r²SCAN+rVV10 gives RbAgAl2I8 (P-3) a ⟨V_Bader⟩(Rb) of 33.9 Å3, a ⟨V_Bader⟩(Ag) of 20.9 Å3, a ⟨V_Bader⟩(Al) of 6.8 Å3 and a ⟨V_Bader⟩(I) of 50.2 Å3.
DFT (r2SCAN) gives Mo2CuAl5 (P4/mmm) a ⟨V_Bader⟩(Mo) of 25.8 Å3, a ⟨V_Bader⟩(Cu) of 14.1 Å3 and a ⟨V_Bader⟩(Al) of 10.0 Å3.
r²SCAN+rVV10 gives CdFeCl14 (P1) a ⟨V_Bader⟩(Cd) of 18.0 Å3, a ⟨V_Bader⟩(Fe) of 11.1 Å3 and a ⟨V_Bader⟩(Cl) of 29.2 Å3.
DFT (r2SCAN) predicts that AgInTeS4 (Imma) has a ⟨V_Bader⟩(Ag) of 23.0 Å3, a ⟨V_Bader⟩(In) of 15.2 Å3, a ⟨V_Bader⟩(Te) of 20.3 Å3 and a ⟨V_Bader⟩(S) of 26.8 Å3.
r²SCAN+U gives LiMnPaO5 (C2/c) a ⟨V_Bader⟩(Li) of 2.5 Å3, a ⟨V_Bader⟩(Mn) of 6.6 Å3, a ⟨V_Bader⟩(Pa) of 15.6 Å3 and a ⟨V_Bader⟩(O) of 12.0 Å3.
r²SCAN+rVV10 gives K2Mn2C12O12·2H2O (P21/c) a ⟨V_Bader⟩(K) of 19.9 Å3, a ⟨V_Bader⟩(Mn) of 9.9 Å3, a ⟨V_Bader⟩(H) of 2.3 Å3, a ⟨V_Bader⟩(C) of 6.7 Å3 and a ⟨V_Bader⟩(O) of 15.7 Å3.
DFT (r2SCAN) predicts that La5Cu2Ga3Al15 (I4mm) has a ⟨V_Bader⟩(La) of 23.2 Å3, a ⟨V_Bader⟩(Cu) of 25.3 Å3, a ⟨V_Bader⟩(Ga) of 28.2 Å3 and a ⟨V_Bader⟩(Al) of 17.0 Å3.
DFT (r2SCAN) predicts that Na2MnIr2S6 (C2/m) has a ⟨V_Bader⟩(Na) of 9.5 Å3, a ⟨V_Bader⟩(Mn) of 9.5 Å3, a ⟨V_Bader⟩(Ir) of 15.8 Å3 and a ⟨V_Bader⟩(S) of 25.1 Å3.